Calculated properties

We ran r²SCAN-D4/SMD//B3LYP-D4 with no outer waters on the aqueous conversion of [VO(C4H4O6)(H2O)3] (distorted octahedral, doublet, ligand bound by 1 alcohol O and 1 carboxyl O, protonated at alcohol O and carboxyl O) to [VO(C4H4O6)(H2O)2] (square pyramidal, doublet, ligand bound by 1 alcohol O and 1 carboxyl O, protonated at alcohol O and carboxyl O) (balanced by liquid water; ligand, in any protonation state: L-tartrate) (remark: not checked against measurements) and found that its standard Gibbs energy change (ΔG°, 25 °C) is -1.4 kJ mol⁻¹.
When the aqueous conversion of [Zr(C4H3O6)(OH)2(H2O)2]⁻ (capped trigonal prismatic, singlet, ligand bound by 1 alcohol O, 1 alcohol OH and 1 carboxyl O, protonated at coordinated alcohol O) to [Zr(C4H4O6)(OH)3]⁻ (octahedral, singlet, ligand bound by 1 alcohol OH and 2 carboxyl O, protonated at alcohol O and coordinated alcohol O) (balanced by liquid water; ligand, in any protonation state: L-tartrate) is calculated with ωB97M-V/SMD//B3LYP-D4 with 12 explicit outer waters and a learned potential's vibrations (remark: not checked against measurements; unsure by about 10 kJ/mol), the standard Gibbs energy change (ΔG°, 25 °C) is 24.0 kJ mol⁻¹.
When the aqueous conversion of [Hf(C5H7NO4)(OH)2(H2O)2] (distorted pentagonal bipyramidal, singlet, ligand bound by 1 amine N and 2 carboxyl O) to [Hf(C5H7NO4)(OH)2(H2O)] (octahedral, singlet, ligand bound by 1 amine N and 2 carboxyl O) (balanced by liquid water; ligand, in any protonation state: L-glutamate) is calculated with r²SCAN-D4/SMD//B3LYP-D4 with no outer waters (remark: not checked against measurements), the standard Gibbs energy change (ΔG°, 25 °C) is 0.4 kJ mol⁻¹.
We ran r²SCAN-D4/SMD//B3LYP-D4 with no outer waters on the aqueous conversion of [Ba(C2H4NO2)(H2O)8]⁺ (capped square antiprismatic, singlet, ligand bound by 1 carboxyl O) to [Ba(C2H4NO2)(H2O)6]⁺ (capped trigonal prismatic, singlet, ligand bound by 1 carboxyl O) (balanced by liquid water; ligand, in any protonation state: glycinate) (remark: not checked against measurements) and found that its standard Gibbs energy change (ΔG°, 25 °C) is -1.8 kJ mol⁻¹.
We ran PBE0-D3(BJ)/SMD//B3LYP-D4 with no outer waters on the aqueous conversion of [Cr(NH3)(H2O)5]²⁺ (octahedral, quintet) to [Cr(NH3)(H2O)4]²⁺ (square pyramidal, quintet) (balanced with H2O(l)) (remark: not checked against measurements) and found that its standard Gibbs energy change (ΔG°, 25 °C) is -1.1 kJ mol⁻¹.
We ran ωB97M-V/SMD//B3LYP-D4 with no outer waters on the aqueous conversion of [Zr(C6H4NO2)(OH)3(H2O)] (distorted octahedral, singlet, ligand bound by 1 carboxyl O and 1 ring N) to [Zr(C6H4NO2)(OH)3] (trigonal bipyramidal, singlet, ligand bound by 1 carboxyl O and 1 ring N) (balanced by liquid water; ligand, in any protonation state: picolinate) (remark: not checked against measurements) and found that its standard Gibbs energy change (ΔG°, 25 °C) is 22.3 kJ mol⁻¹.
We ran r²SCAN-D4/SMD//B3LYP-D4 with no outer waters on the aqueous conversion of [Co(C4H5NO4)(H2O)3] (octahedral, quartet, ligand bound by 1 amine N and 2 carboxyl O) to [Co(C4H5NO4)(H2O)4] (octahedral, quartet, ligand bound by 1 amine N and 1 carboxyl O) (balanced by liquid water; ligand, in any protonation state: L-aspartate) (remark: not checked against measurements) and found that its standard Gibbs energy change (ΔG°, 25 °C) is 18.3 kJ mol⁻¹.
When the aqueous conversion of [MoO3(HPO4)]²⁻ (tetrahedral, singlet, ligand bound by 1 phosphoryl O, protonated at phosphoryl O) to [MoO2(PO4)(OH)(H2O)]²⁻ (octahedral, singlet, ligand bound by 2 phosphoryl O) (balanced by liquid water; ligand, in any protonation state: phosphate) is calculated with r²SCAN-D4/SMD//B3LYP-D4 with no outer waters (remark: not checked against measurements), the standard Gibbs energy change (ΔG°, 25 °C) is 8.6 kJ mol⁻¹.
We ran ωB97M-V/SMD//B3LYP-D4 with no outer waters on the aqueous conversion of [Co(CH2N5)(CH3N5)(OH)(H2O)3]⁺ (octahedral, singlet, ligand bound by 2 ring N, protonated at ring N) to [Co(CH2N5)2(H2O)4]⁺ (octahedral, quintet, ligand bound by 2 ring N) (balanced by liquid water; ligand, in any protonation state: 5-aminotetrazolate) (remark: not checked against measurements) and found that its standard Gibbs energy change (ΔG°, 25 °C) is -10.0 kJ mol⁻¹.
We ran LC-ωPBE-D3(BJ)/SMD//B3LYP-D4 with no outer waters on the aqueous conversion of [Zr(C5H8NO2)(OH)3(H2O)] (distorted octahedral, singlet, ligand bound by 1 amine N and 1 carboxyl O) to [Zr(C5H9NO2)(OH)4(H2O)] (octahedral, singlet, ligand bound by 1 carboxyl O, protonated at amine N) (balanced by liquid water; ligand, in any protonation state: L-prolinate) (remark: not checked against measurements) and found that its standard Gibbs energy change (ΔG°, 25 °C) is 21.9 kJ mol⁻¹.
When the aqueous conversion of [Bi(NH2OH)2(H2O)6]³⁺ (distorted dodecahedral, singlet, ligand bound by 2 O on N, protonated at amine N ×2) to [Bi(NH2OH)2(H2O)4]³⁺ (octahedral, singlet, ligand bound by 2 O on N, protonated at amine N ×2) (balanced by liquid water; ligand, in any protonation state: hydroxylamine) is calculated with PBE0-D3(BJ)/SMD//B3LYP-D4 with no outer waters (remark: not checked against measurements), the standard Gibbs energy change (ΔG°, 25 °C) is -5.9 kJ mol⁻¹.
When the aqueous conversion of [Mn(C2H4NO2)2(H2O)2] (distorted octahedral, sextet, ligand bound by 2 amine N and 2 carboxyl O) to [Mn(C2H4NO2)2(H2O)] (trigonal bipyramidal, sextet, ligand bound by 2 amine N and 2 carboxyl O) (balanced by liquid water; ligand, in any protonation state: glycinate) is calculated with LC-ωPBE-D3(BJ)/SMD//B3LYP-D4 with no outer waters (remark: not checked against measurements), the standard Gibbs energy change (ΔG°, 25 °C) is 0.4 kJ mol⁻¹.
We ran LC-ωPBE-D3(BJ)/SMD//B3LYP-D4 with no outer waters on the aqueous conversion of [Pt(CH2N5)2(H2O)2] (square planar, singlet, ligand bound by 2 ring N) to [Pt(CH2N5)(CH3N5)(OH)(H2O)] (square planar, singlet, ligand bound by 2 ring N, protonated at ring N) (balanced by liquid water; ligand, in any protonation state: 5-aminotetrazolate) (remark: not checked against measurements) and found that its standard Gibbs energy change (ΔG°, 25 °C) is -7.5 kJ mol⁻¹.
We ran PBE0-D3(BJ)/SMD//B3LYP-D4 with no outer waters on the aqueous conversion of [Fe(NO3)2(H2O)3] (pentagonal bipyramidal, quintet, ligand bound by 4 O) to [Fe(NO3)2(H2O)4] (octahedral, quintet, ligand bound by 2 O) (balanced by liquid water; ligand, in any protonation state: nitrate) (remark: not checked against measurements) and found that its standard Gibbs energy change (ΔG°, 25 °C) is 11.1 kJ mol⁻¹.
When the aqueous conversion of [Y(C4H5O6)(H2O)6]²⁺ (dodecahedral, singlet, ligand bound by 1 alcohol OH and 1 carboxyl O, protonated at alcohol O, carboxyl O and coordinated alcohol O) to [Y(C4H5O6)(H2O)5]²⁺ (dodecahedral, singlet, ligand bound by 2 alcohol OH and 1 carboxyl O, protonated at carboxyl O and coordinated alcohol O ×2) (balanced by liquid water; ligand, in any protonation state: L-tartrate) is calculated with r²SCAN-D4/SMD//B3LYP-D4 with no outer waters (remark: not checked against measurements), the standard Gibbs energy change (ΔG°, 25 °C) is 20.4 kJ mol⁻¹.
When the aqueous conversion of [Hf(C6H5O)(OH)(H2O)6]²⁺ (dodecahedral, singlet, ligand bound by 1 phenolic O) to [Hf(C6H5O)(OH)(H2O)4]²⁺ (octahedral, singlet, ligand bound by 1 phenolic O) (balanced by liquid water; ligand, in any protonation state: phenolate) is calculated with PBE0-D3(BJ)/SMD//B3LYP-D4 with no outer waters (remark: not checked against measurements), the standard Gibbs energy change (ΔG°, 25 °C) is -11.0 kJ mol⁻¹.